{"compound": "rhombohedral Sr4In2Ga (10-11) surface", "space_group": "R-3m, No. 166", "system": "14.3 Å film", "method": "r²SCAN", "work function Φ [eV]": 2.83}
{"compound": "monoclinic MnTa2S6", "space_group": "C2/m, No. 12", "system": "2D sheet, 2 layers", "method": "r²SCAN+D3(BJ)", "work function Φ [eV]": 5.37}
{"compound": "tetragonal YbAg2Si2 (100) surface", "space_group": "I4/mmm, No. 139", "system": "8.3 Å film", "method": "HISS", "remark": "doubtful", "work function Φ [eV]": 4.04}
{"compound": "MgAg3Ga3", "system": "(10-11) slab, about 13 Å thick (on the ordered crystal's own axes), with Zn for the outermost Ag", "method": "SOGGA", "work function Φ [eV]": 4.16}